| crystal | space group | functional | result |
|---|---|---|---|
| Ga3O3N | No. 1 | r2SCAN shifted to the HSE06 gap | n (λ = 589 nm, E at 20° to a) 1.91; refractive index at 589 nm in a direction 38° from the b axis 1.91; refractive index (589 nm, 16° from c) 1.92 |
| Y3CeCs3Se8 | No. 166 | r2SCAN+rVV10 shifted to the HSE06 gap | ordinary refractive index at 589 nm 2.59; c-axis refractive index at 589 nm 2.28 |
| Na2BaMn(PO4)2 | P-3m1 | r2SCAN+U shifted to the HSE06 gap | ordinary refractive index at 589 nm 1.67; c-axis refractive index at 589 nm 1.69 |
| Tm3O4Cl | No. 63 | r2SCAN shifted to the HSE06 gap | refractive index along the a axis at 589 nm 1.89; refractive index along the b axis at 589 nm 1.88; c-axis refractive index at 589 nm 1.89 |
| Na3MnCr2O6 | C2/m | r2SCAN+U shifted to the HSE06 gap | refractive index (589 nm, 5° from c) 1.87; n (λ = 589 nm, E at 19° to a) 2.06; refractive index at 589 nm in a direction 11° from the b axis 2.13 |
| MgV2O10P2 | No. 14 | r2SCAN+U shifted to the HSE06 gap | refractive index along the b axis at 589 nm 1.79; n (λ = 589 nm, E at 15° to a) 1.83; refractive index (589 nm, 14° from c) 2.04 |
| FrFeSe2O8 | No. 148 | r2SCAN+U shifted to the HSE06 gap | ordinary refractive index at 589 nm 1.79; c-axis refractive index at 589 nm 1.78 |
| Mg3(SO4)2(OH)2 | P43212 | r2SCAN shifted to the HSE06 gap | ordinary refractive index at 589 nm 1.58; c-axis refractive index at 589 nm 1.56 |